{"compound": "RaBe2P2", "space_group": "No. 139", "method": "DD-r²SCANH", "remark": "doubtful: the step to a band edge, which was taken from another method's bands, may not hold here", "calculated E_gap [eV]": 1.18}
{"compound": "beta-lithium antimonide", "system": "+3.6% shear deformation between [110] and [001]", "method": "HSE06", "calculated E_gap [eV]": 1.09, "expt.": "unstrained Li3Sb (β, Fm-3m): band gap = 1.25 eV"}
{"compound": "WH (tungsten monohydride)", "space_group": "No. 194", "method": "HSE06", "calculated E_gap [eV]": 0.00}
{"compound": "Nb2WMo", "space_group": "No. 12", "method": "PBEsol", "calculated E_gap [eV]": 0.00}
{"compound": "VCl2 (vanadium(II) chloride)", "space_group": "No. 12", "system": "+3% shear deformation between [010] and [001]", "method": "HISS", "calculated E_gap [eV]": 5.44}
{"compound": "ZrHgTe2", "space_group": "R-3m", "system": "on the lattice of ZrHgSe2", "method": "HSE06", "calculated E_gap [eV]": 0.00}
{"compound": "LaZnPO", "space_group": "No. 166", "system": "lattice parameters set to YZnPO values", "method": "HSE06", "calculated E_gap [eV]": 2.04, "expt.": "unstrained LaZnPO (P4/nmm): band gap = 1.5 eV (approximate)"}
{"compound": "InHBr", "space_group": "No. 12", "method": "HSE06", "calculated E_gap [eV]": 2.50}
{"compound": "MgCuInTe3", "space_group": "Cm", "method": "HISS", "calculated E_gap [eV]": 1.80}
{"compound": "Hf3Se3S2Te", "space_group": "No. 1", "method": "B3PW91", "calculated E_gap [eV]": 1.50}
{"compound": "Y3Sc2InN6", "space_group": "No. 10", "method": "PBEsol", "calculated E_gap [eV]": 0.47}
{"compound": "GeSiO4", "space_group": "No. 65", "system": "(001) biaxial strain, ε∥ = -3%, ε⊥ = 0", "method": "PBEsol+D3", "calculated E_gap [eV]": 3.96}
{"compound": "w-BN", "space_group": "P63mc", "system": "-1.2% uniaxial strain along [1-100]", "method": "B3LYP", "calculated E_gap [eV]": 7.27, "expt.": "unstrained BN (hexagonal, P63/mmc): band gap = 6.0 eV"}
{"compound": "MnGaGe", "space_group": "P4/nmm", "method": "MS-PBEl", "calculated E_gap [eV]": 0.00}
{"compound": "YScTa", "space_group": "No. 107", "method": "HSE06", "calculated E_gap [eV]": 0.00}
{"compound": "HfRu2Si2", "space_group": "No. 139", "method": "MS0", "calculated E_gap [eV]": 0.00}